1. hexagonal WC(10-11) deposited on monoclinic Ga2Se3(010): r2SCAN+rVV10 (remark: this method failed a lab check: work of separation) ideal work of separation (W_sep) 1.99 J/m2
2. BaS3Sn in P21/c, (11-1) slab: r2SCAN+rVV10 γ_surf 0.51 J/m2
3. MgN2Ta in P63/mmc: r²SCAN E_f -1.30 eV atom⁻¹
4. cubic ZnTe(110) deposited on α-SrTa2O6(001): r2SCAN+rVV10 ideal work of separation (W_sep) 0.460 J/m2, shortest interfacial contact distance 2.06 Å, dipole potential step across the interface 0.751 eV
5. orthorhombic NiSi(111) deposited on tetragonal Bi2O2Se(101), lattice match 2: r2SCAN+rVV10 shortest interfacial contact distance 1.99 Å, dipole potential step across the interface 1.11 eV
6. tetragonal TeO2(100) deposited on C54 RuAl2(001): r2SCAN+rVV10 ideal work of separation (W_sep) 1.11 J/m2, shortest interfacial contact distance 1.92 Å, dipole potential step across the interface -1.07 eV
7. Fm-3m Pt(100) on R-3m CuCrO2(1-102): r2SCAN+rVV10 (remark: this method failed a lab check: work of separation) ideal work of separation (W_sep) 2.01 J/m2
8. orthorhombic RuB2(110) deposited on orthorhombic LaInO3(100): r2SCAN+rVV10 shortest interfacial contact distance 1.43 Å, dipole potential step across the interface 1.59 eV
9. orthorhombic GeSe(001) deposited on tetragonal CdZnTe2(100) [zincblende (110)]: r2SCAN+rVV10 ideal work of separation (W_sep) 0.262 J/m2, shortest interfacial contact distance 2.48 Å, dipole potential step across the interface -0.0224 eV
10. orthorhombic perovskite BaTiO3(100) deposited on orthorhombic PdSe2(001): r2SCAN+rVV10 ideal work of separation (W_sep) 0.721 J/m2, shortest interfacial contact distance 2.77 Å, dipole potential step across the interface 0.298 eV
11. body-centered cubic Nb(110) deposited on anticotunnite Cs2S(001): r2SCAN+rVV10 shortest interfacial contact distance 2.51 Å, dipole potential step across the interface 3.87 eV
12. face-centered cubic Al(111) deposited on trigonal TiS2(0001): r2SCAN+rVV10 (remark: this method failed a lab check: work of separation) ideal work of separation (W_sep) 0.925 J/m2
13. orthorhombic NaAlF4(010) deposited on trigonal MgI2(0001): r2SCAN+rVV10 ideal work of separation (W_sep) 0.199 J/m2, shortest interfacial contact distance 3.23 Å, dipole potential step across the interface -0.184 eV
14. P63/mmc CuScO2(11-20) on Fd-3m Si(110): r2SCAN+rVV10 with HSE06 band edges valence band offset (film relative to the substrate) -1.17 eV, conduction band offset (film relative to the substrate) 1.37 eV
15. cubic GaSb(100)/cubic Ge(100) stack: r2SCAN+rVV10 with HSE06 band edges valence band offset (film relative to the substrate) -0.238 eV, conduction band offset (film relative to the substrate) -0.295 eV; vs measured: the interface of Ge with GaSb: valence band offset 0.2 eV (Ge's edge is the higher, Ge overlayer on f substrate, photoemission), conduction band offset 0.2 eV (Ge's edge is the higher, (110) face, amorphous Ge on GaSb(110), staggered gaps, photoemission)
16. hexagonal Mg(10-11) deposited on hexagonal KSnAs(10-10): r2SCAN+rVV10 shortest interfacial contact distance 2.79 Å, dipole potential step across the interface 0.953 eV
17. Nb(110)/tetragonal zirconia-structured HfO2(001) interface: r2SCAN+rVV10 with HSE06 band edges Schottky barrier Φ_n 1.68 eV
18. CuAu-ordered AlAs2Ga: r²SCAN magnetization M 0.00 μB/atom
19. Ti8GeSi7 in P-1: r²SCAN reaction exothermicity with solid nickel 1.03 eV per Ni atom, mass of Ni taken up in step 1 relative to initial sample mass 63.0 %
20. tetragonal Zr2Si(101) deposited on cubic GaP(110): r2SCAN+rVV10 (remark: this method failed a lab check: work of separation) ideal work of separation (W_sep) 2.03 J/m2
21. P63/mmc WS2(0001) on R-3m NaInSe2(11-20): r2SCAN+rVV10 with HSE06 band edges valence band offset (film relative to the substrate) 0.270 eV, conduction band offset (film relative to the substrate) -0.00769 eV
22. rhombohedral CaPdF6(01-12) deposited on tetragonal CuGaS2(101): r2SCAN+rVV10 ideal work of separation (W_sep) 0.680 J/m2, shortest interfacial contact distance 1.88 Å, dipole potential step across the interface 1.42 eV
23. cubic ThN(100) deposited on cubic ZnS(110): r2SCAN+rVV10 (remark: this method failed a lab check: work of separation) ideal work of separation (W_sep) 1.33 J/m2
24. hexagonal Mg(0001) deposited on tetragonal La2O2Te(101), lattice match 4: r2SCAN+rVV10 shortest interfacial contact distance 2.00 Å, dipole potential step across the interface 2.06 eV
25. P63/mmc Cr2AlC(0001) on R-3m NaScO2(10-14), fit 2: r2SCAN+rVV10 shortest interfacial contact distance 2.15 Å, dipole potential step across the interface 2.87 eV
26. Al4In2O9 in P-3c1: r²SCAN magnetization M 0.00 μB/atom
27. P21/m PbTi3O7(001) on Fdd2 PtF4(110): r2SCAN+rVV10 ideal work of separation (W_sep) 1.16 J/m2, shortest interfacial contact distance 2.04 Å, dipole potential step across the interface -2.88 eV
28. In0.1875Al0.75Ga0.0625As/GaAs1−xSbx (x = 0.0625) heterostructure on GaAs(001): HSE06 with spin–orbit coupling conduction band offset (second layer relative to the first layer) -0.232 eV, valence band offset (first layer relative to the second layer) -0.475 eV, calculated band gap E_g of the first layer 1.84 eV, calculated band gap E_g of the second layer 1.13 eV
29. SiO2/Mg3Bi interface: r²SCAN (remark: a learned potential made the glass) WF_eff 3.29 eV, Φ_m,vac (separated metal slab) 3.47 eV
30. HfZn5 in Cmmm: r²SCAN work of adhesion to the (001) face of MgO calculated with the r²SCAN meta-GGA 0.78 J/m2
31. film of tetragonal YSi2(001) on orthorhombic Sr3Sn2O7(100): r2SCAN+rVV10 with HSE06 band edges (remark: this method failed a lab check: a barrier's change between two metals on one substrate) Schottky barrier Φ_n -0.0371 eV, Schottky barrier Φ_p 4.17 eV
32. GaTe monolayer in contact with NiAl(110): r2SCAN+rVV10 work per unit area to rigidly separate the interface 0.518 J/m2, interlayer distance 2.73 Å, WF of the contact 4.88 eV, E_vac(with sheet) − E_vac(without sheet) -0.882 eV